Calculated properties

non-crystalline HfO₂ layer over a non-crystalline InGa₃Zn₂O₈ underlayer, O vacancy (charge +2; 5.8 Å into the amorphous HfO2 from the interface; nearest its centre are O at 2.1 Å, Hf at 2.2 Å and O at 2.4 Å) in a stack by PBEsol on HSE06 geometries (remark: atoms' shifts narrowly missed their lab check; one small model of the interface) -> defect-induced O 1s BE shift in the initial-state approximation (one atom, 2.1 Å from the defect center) 0.54 eV, defect-induced Hf 4f BE shift in the initial-state approximation (one atom, 2.2 Å from the defect center) 0.46 eV, defect-induced O 1s BE shift without final-state effects (one atom 2.4 Å from the defect center, lower signed value of the 2 site types there) 0.34 eV, initial-state O 1s core-level shift (CLS) in binding energy due to the defect for a single atom at 2.4 Å from its centre (higher in value of 2 inequivalent sites there) 0.61 eV, defect-induced Hf 4f BE shift without final-state effects (one atom 2.6 Å from the defect center, lower signed value of the 2 site types there) 0.13 eV, initial-state Hf 4f core-level shift (CLS) in binding energy due to the defect for a single atom at 2.6 Å from its centre (higher in value of 2 inequivalent sites there) 0.42 eV
SiO₂/Si(111) stack, O vacancy (charge 0; 3.8 Å into the amorphous SiO2 from the interface; nearest its centre are Si at 1.4 Å, Si at 1.4 Å and O at 2.4 Å) in a stack by PBEsol on HSE06 geometries (remark: atoms' shifts narrowly missed their lab check; one small model of the interface) -> defect-induced O 1s BE shift in the initial-state approximation (one atom, 3.3 Å from the defect center) 0.06 eV, defect-induced Si 2p BE shift in the initial-state approximation (one atom, 3.6 Å from the defect center) 0.05 eV, defect-induced Si 2p BE shift in the initial-state approximation (one atom, 3.7 Å from the defect center) 0.01 eV, defect-induced O 1s BE shift in the initial-state approximation (one atom, 3.8 Å from the defect center) 0.04 eV, defect-induced Si 2p BE shift in the initial-state approximation (one atom, 3.8 Å from the defect center) 0.07 eV, defect-induced Si 2p BE shift in the initial-state approximation (one atom, 3.9 Å from the defect center) 0.06 eV
monoclinic HfO2(010) between W(110) electrodes with 5.6 more O per nm², Cl on O's site (2.1 Å into the monoclinic HfO2(010) from the electrode's outer plane; nearest its centre are Cl at 0.0 Å, W at 2.6 Å and W at 2.6 Å) in a stack by PBEsol on r2SCAN geometries (remark: atoms' shifts narrowly missed their lab check; one small model of the interface; includes a wider rearrangement of the stack; atoms move off their sites) -> defect-induced O 1s BE shift in the initial-state approximation (one atom, 3.0 Å from the defect center) 0.30 eV, defect-induced O 1s core-level binding energy shift (initial-state approximation, single atom at 3.1 Å from the defect centre, 3rd highest in value of 3 groups there) -0.60 eV, defect-induced initial-state O 1s binding-energy shift for one atom 3.1 Å from the defect center (2nd highest value among 3 site types at that distance) 0.12 eV, defect-induced initial-state O 1s binding-energy shift for one atom 3.1 Å from the defect center (highest value among 3 site types at that distance) 0.39 eV, defect-induced W 4f BE shift in the initial-state approximation (one atom, 3.1 Å from the defect center) -0.26 eV, defect-induced O 1s BE shift without final-state effects (one atom 3.2 Å from the defect center, lower signed value of the 2 site types there) -0.16 eV
SiO₂ on 4H-SiC(0001) and (000-1), interstitial C (charge +2; 1.4 Å into the amorphous SiO2 from the interface at the Si face (0001) of 4H-SiC; nearest its centre are C at 0.0 Å, H at 1.1 Å and O at 1.2 Å) in a stack by PBEsol on HSE06 geometries (remark: atoms' shifts narrowly missed their lab check; one small model of the interface; a bond of the stack has broken) -> defect-induced O 1s BE shift without final-state effects (one atom 3.5 Å from the defect center, lower signed value of the 2 site types there) 0.88 eV, initial-state O 1s core-level shift (CLS) in binding energy due to the defect for a single atom at 3.5 Å from its centre (higher in value of 2 inequivalent sites there) 1.14 eV, defect-induced C 1s BE shift in the initial-state approximation (one atom, 3.6 Å from the defect center) 1.03 eV
non-crystalline Al₂O₃ layer over a non-crystalline SiO₂ underlayer, O vacancy (charge 0; 1.2 Å into the amorphous Al2O3 from the interface; nearest its centre are Al at 1.6 Å, Al at 1.8 Å and Al at 2.1 Å) in a stack by PBEsol on HSE06 geometries (remark: atoms' shifts narrowly missed their lab check; one small model of the interface) -> defect-induced O 1s BE shift in the initial-state approximation (one atom, 2.6 Å from the defect center) -0.11 eV, defect-induced O 1s core-level binding energy shift (initial-state approximation, single atom at 2.7 Å from the defect centre, 3rd highest in value of 3 groups there) -0.25 eV, defect-induced initial-state O 1s binding-energy shift for one atom 2.7 Å from the defect center (2nd highest value among 3 site types at that distance) -0.03 eV, defect-induced initial-state O 1s binding-energy shift for one atom 2.7 Å from the defect center (highest value among 3 site types at that distance) 0.06 eV, defect-induced O 1s BE shift without final-state effects (one atom 2.8 Å from the defect center, lower signed value of the 2 site types there) 0.00 eV, initial-state O 1s core-level shift (CLS) in binding energy due to the defect for a single atom at 2.8 Å from its centre (higher in value of 2 inequivalent sites there) 0.06 eV
orthorhombic Hf₀.₅Zr₀.₅O₂(100) slab supported on non-crystalline SiO₂, O vacancy (charge +2; 0.7 Å into the amorphous SiO2 from the interface; nearest its centre are O at 2.1 Å, O at 2.4 Å and Hf at 2.5 Å) in a stack by PBEsol on HSE06 geometries (remark: atoms' shifts narrowly missed their lab check; one small model of the interface; the alloy is an ordered stand-in; atoms move off their sites) -> initial-state O 1s core-level shift (CLS) in binding energy due to the defect for a single atom at 3.2 Å from its centre (higher in value of 2 inequivalent sites there) 0.69 eV, defect-induced Zr 3d BE shift in the initial-state approximation (one atom, 3.4 Å from the defect center) 0.33 eV, mean initial-state O 1s core-level shift (CLS) in binding energy due to the defect for 2 atoms at 3.5 Å from its centre 0.47 eV, defect-induced Si 2p BE shift in the initial-state approximation (one atom, 3.7 Å from the defect center) 0.38 eV
amorphous Al₂O₃ sandwiched between TiN(001) electrodes with 5.2 additional O atoms/nm², La on Al's site (3.6 Å into the amorphous Al2O3 from the electrode's outer plane; nearest its centre are La at 0.0 Å, O at 2.3 Å and O at 2.4 Å) in a stack by PBEsol on r2SCAN geometries (remark: atoms' shifts narrowly missed their lab check; one small model of the interface; the stack has a lower, rebuilt form; includes a wider rearrangement of the stack; atoms move off their sites) -> defect-induced O 1s BE shift in the initial-state approximation (one atom, 2.3 Å from the defect center) -0.10 eV, defect-induced O 1s BE shift in the initial-state approximation (one atom, 2.4 Å from the defect center) 0.08 eV, defect-induced O 1s BE shift in the initial-state approximation (one atom, 2.5 Å from the defect center) -0.09 eV, defect-induced O 1s BE shift without final-state effects (one atom 2.6 Å from the defect center, lower signed value of the 2 site types there) 0.51 eV, initial-state O 1s core-level shift (CLS) in binding energy due to the defect for a single atom at 2.6 Å from its centre (higher in value of 2 inequivalent sites there) 0.81 eV, defect-induced O 1s BE shift without final-state effects (one atom 2.7 Å from the defect center, lower signed value of the 2 site types there) 0.28 eV
amorphous HfO2 on monolayer MoS2, O dangling bond (backed by two Hf) (charge +1; 1.8 Å into the amorphous HfO2 from the interface; nearest its centre are O at 0.0 Å, O at 1.5 Å and Hf at 2.2 Å) in a stack by PBEsol on HSE06+D3(BJ) geometries (remark: atoms' shifts narrowly missed their lab check; one small model of the interface) -> defect-induced O 1s BE shift in the initial-state approximation (one atom, 0.0 Å from the defect center) 1.73 eV, defect-induced O 1s BE shift in the initial-state approximation (one atom, 1.5 Å from the defect center) 2.52 eV, mean initial-state Hf 4f core-level shift (CLS) in binding energy due to the defect for 2 atoms at 2.2 Å from its centre 0.33 eV, defect-induced O 1s BE shift in the initial-state approximation (one atom, 2.7 Å from the defect center) 0.30 eV, mean initial-state O 1s core-level shift (CLS) in binding energy due to the defect for 2 atoms at 2.8 Å from its centre 0.20 eV, defect-induced Hf 4f BE shift in the initial-state approximation (one atom, 3.2 Å from the defect center) 0.33 eV
HfO₂/nitrided SiO₂/Si(001), Si dangling bond (backed by two Si and one O) (charge -1; at the Si/SiO2 interface at the channel's upper face; nearest its centre are Si at 0.0 Å, O at 1.7 Å and Si at 2.4 Å) in a stack by PBEsol on HSE06 geometries (remark: atoms' shifts narrowly missed their lab check; one small model of the interface) -> defect-induced O 1s BE shift in the initial-state approximation (one atom, 3.8 Å from the defect center) -0.06 eV, defect-induced Si 2p BE shift in the initial-state approximation (one atom, 3.9 Å from the defect center) -0.32 eV, defect-induced O 1s core-level binding energy shift (initial-state approximation, mean of 2 atoms at 4.0 Å from the defect centre, lower-valued of 2 groups there) -0.25 eV, initial-state O 1s core-level shift (CLS) in binding energy due to the defect for a single atom at 4.0 Å from its centre (higher in value of 2 inequivalent sites there) 0.00 eV, defect-induced Si 2p BE shift in the initial-state approximation (one atom, 4.0 Å from the defect center) -0.30 eV, defect-induced Si 2p BE shift in the initial-state approximation (one atom, 4.2 Å from the defect center) -0.28 eV
non-crystalline Al₂O₃ layer over a non-crystalline InGaZnO₄ underlayer, O vacancy with added N (charge -1; 0.1 Å into the amorphous InGaZnO4 from the interface; nearest its centre are N at 0.0 Å, Al at 1.8 Å and Ga at 1.9 Å) in a stack by PBEsol on HSE06 geometries (remark: atoms' shifts narrowly missed their lab check; one small model of the interface; includes a wider rearrangement of the stack) -> mean initial-state O 1s core-level shift (CLS) in binding energy due to the defect for 2 atoms at 2.8 Å from its centre -0.32 eV, defect-induced O 1s BE shift without final-state effects (one atom 2.9 Å from the defect center, lower signed value of the 2 site types there) -0.47 eV, initial-state O 1s core-level shift (CLS) in binding energy due to the defect for a single atom at 2.9 Å from its centre (higher in value of 2 inequivalent sites there) 0.66 eV, defect-induced O 1s BE shift in the initial-state approximation (one atom, 3.0 Å from the defect center) -0.35 eV, defect-induced O 1s BE shift in the initial-state approximation (one atom, 3.1 Å from the defect center) -0.22 eV, defect-induced O 1s BE shift without final-state effects (one atom 3.2 Å from the defect center, lower signed value of the 2 site types there) -0.15 eV
amorphous HfO2 on amorphous Al2O3, O vacancy (charge 0; 1.0 Å into the amorphous Al2O3 from the interface; nearest its centre are Al at 1.5 Å, Al at 1.7 Å and Hf at 2.0 Å) in a stack by PBEsol on HSE06 geometries (remark: atoms' shifts narrowly missed their lab check; one small model of the interface) -> defect-induced O 1s core-level binding energy shift (initial-state approximation, single atom at 3.4 Å from the defect centre, 3rd highest in value of 3 groups there) -0.21 eV, defect-induced initial-state O 1s binding-energy shift for one atom 3.4 Å from the defect center (2nd highest value among 3 site types at that distance) -0.14 eV, defect-induced initial-state O 1s binding-energy shift for one atom 3.4 Å from the defect center (highest value among 3 site types at that distance) -0.02 eV, mean initial-state Al 2p core-level shift (CLS) in binding energy due to the defect for 2 atoms at 3.4 Å from its centre -0.11 eV
non-crystalline HfO₂ layer over a non-crystalline In₂O₃ underlayer, O vacancy with added 2 H (charge +4; 2.1 Å into the amorphous In2O3 from the interface; nearest its centre are O at 0.9 Å, In at 1.8 Å and O at 1.9 Å) in a stack by PBEsol on HSE06 geometries (remark: atoms' shifts narrowly missed their lab check; one small model of the interface; the passivant doesn't stay bonded at the defect) -> defect-induced O 1s BE shift in the initial-state approximation (one atom, 3.3 Å from the defect center) 0.53 eV, defect-induced O 1s BE shift in the initial-state approximation (one atom, 3.8 Å from the defect center) 1.25 eV, defect-induced O 1s BE shift in the initial-state approximation (one atom, 3.9 Å from the defect center) 1.94 eV, defect-induced O 1s BE shift in the initial-state approximation (one atom, 4.0 Å from the defect center) 1.09 eV, defect-induced In 3d BE shift in the initial-state approximation (one atom, 4.0 Å from the defect center) 0.84 eV, defect-induced O 1s BE shift in the initial-state approximation (one atom, 4.2 Å from the defect center) 0.87 eV
non-crystalline HfO₂ layer over a non-crystalline InGaZnO₄ underlayer, interstitial H (charge +1; 0.4 Å into the amorphous HfO2 from the interface; nearest its centre are H at 0.0 Å, O at 1.0 Å and O at 2.2 Å) in a stack by PBEsol on HSE06 geometries (remark: atoms' shifts narrowly missed their lab check; one small model of the interface; includes a wider rearrangement of the stack) -> defect-induced O 1s BE shift in the initial-state approximation (one atom, 2.7 Å from the defect center) 0.00 eV, defect-induced Ga 2p BE shift without final-state effects (one atom 3.0 Å from the defect center, lower signed value of the 2 site types there) 0.07 eV, initial-state Ga 2p core-level shift (CLS) in binding energy due to the defect for a single atom at 3.0 Å from its centre (higher in value of 2 inequivalent sites there) 0.32 eV, defect-induced O 1s BE shift in the initial-state approximation (one atom, 3.1 Å from the defect center) -0.14 eV, defect-induced O 1s BE shift in the initial-state approximation (one atom, 3.3 Å from the defect center) 0.58 eV, mean initial-state Hf 4f core-level shift (CLS) in binding energy due to the defect for 2 atoms at 3.3 Å from its centre 0.07 eV
a-Al₂O₃/(2̄01) β-Ga₂O₃ heterostructure, O vacancy with added H (charge +3; 4.6 Å into the β-Ga2O3 from the interface; nearest its centre are H at 0.0 Å, O at 1.1 Å and O at 1.4 Å) in a stack by PBEsol on HSE06 geometries (remark: atoms' shifts narrowly missed their lab check; one small model of the interface; the glass has partly ordered; includes a wider rearrangement of the stack; atoms move off their sites; the passivant doesn't stay bonded at the defect) -> defect-induced O 1s BE shift in the initial-state approximation (one atom, 1.1 Å from the defect center) 1.98 eV, defect-induced O 1s BE shift in the initial-state approximation (one atom, 1.4 Å from the defect center) 1.27 eV, defect-induced Ga 2p BE shift without final-state effects (one atom 2.4 Å from the defect center, lower signed value of the 2 site types there) 0.82 eV, defect-induced initial-state Ga 2p binding-energy shift averaged over 2 atoms 2.4 Å from the defect center (higher-valued of 2 site types at that distance) 0.93 eV, mean initial-state Ga 2p core-level shift (CLS) in binding energy due to the defect for 2 atoms at 2.5 Å from its centre 0.65 eV, defect-induced O 1s BE shift in the initial-state approximation (one atom, 2.5 Å from the defect center) 0.50 eV
TiN(001)/m-HfO₂(010)/TiN(001) stack with 3.7 extra O atoms per nm², Ti on Hf's site (3.2 Å into the monoclinic HfO2(010) from the electrode's outer plane; nearest its centre are Ti at 0.0 Å, O at 1.8 Å and O at 1.9 Å) in a stack by PBEsol on r2SCAN geometries (remark: atoms' shifts narrowly missed their lab check; one small model of the interface) -> defect-induced O 1s BE shift in the initial-state approximation (one atom, 3.3 Å from the defect center) 0.05 eV, defect-induced Hf 4f BE shift in the initial-state approximation (one atom, 3.3 Å from the defect center) 0.00 eV, defect-induced Ti 2p BE shift in the initial-state approximation (one atom, 3.4 Å from the defect center) 0.06 eV, defect-induced Hf 4f BE shift in the initial-state approximation (one atom, 3.4 Å from the defect center) 0.05 eV, defect-induced N 1s BE shift in the initial-state approximation (one atom, 3.4 Å from the defect center) -0.14 eV, defect-induced Hf 4f BE shift in the initial-state approximation (one atom, 3.5 Å from the defect center) -0.09 eV
Ge(001)–GeO₂ interface model 2, Ge dangling bond (backed by two O and one Ge) (charge -1; 1.5 Å into the amorphous GeO2 from the interface; nearest its centre are Ge at 0.0 Å, O at 1.8 Å and O at 1.8 Å) in a stack by PBEsol on HSE06 geometries (remark: atoms' shifts narrowly missed their lab check; one small model of the interface) -> initial-state O 1s core-level shift (CLS) in binding energy due to the defect for a single atom at 3.8 Å from its centre (higher in value of 2 inequivalent sites there) -0.20 eV, defect-induced Ge 2p BE shift without final-state effects (one atom 3.8 Å from the defect center, lower signed value of the 2 site types there) -0.27 eV, initial-state Ge 2p core-level shift (CLS) in binding energy due to the defect for a single atom at 3.8 Å from its centre (higher in value of 2 inequivalent sites there) -0.18 eV, defect-induced O 1s BE shift in the initial-state approximation (one atom, 3.9 Å from the defect center) -0.21 eV